[r²SCAN] an O vacancy near the interface of orthorhombic HfO2(100) on amorphous SiO2, 0.3 Å into the orthorhombic HfO2 from interface 1, total charge 0, reaction: the O vacancy + H2 → 2 H on its cations (remark: one path at one site in one model; the bonds that change differ from those named; not checked against measurements): energy of the initial state relative to the neutral site alone and H2 in the gas = 0.13 eV, energy of the transition state relative to the neutral site alone and H2 in the gas = 1.46 eV, energy of the final state relative to the neutral site alone and H2 in the gas = -0.39 eV
[HSE06] regular Si-N bond near the interface of nitrided SiO2 on Si(001), 0.0 Å into the amorphous SiO2 from interface 2, total charge 0, reaction: Si-N + H2 → Si-H + H-N (remark: one path at one site in one model; not checked against measurements): energy of the initial state relative to the neutral site alone and H2 in the gas = 0.60 eV, energy of the transition state relative to the neutral site alone and H2 in the gas = 2.27 eV, energy of the final state relative to the neutral site alone and H2 in the gas = 1.05 eV
[HSE06] Si4O5N2/Si(001) interface with a nearby oxygen vacancy, 1.3 Å into the Si from interface 2, total charge 0, reaction: Si-Si + H2 → Si-H + H-Si (remark: one path at one site in one model; not checked against measurements): energy of the initial state relative to the neutral site alone and H2 in the gas = 0.55 eV, energy of the transition state relative to the neutral site alone and H2 in the gas = 1.60 eV, energy of the final state relative to the neutral site alone and H2 in the gas = 0.12 eV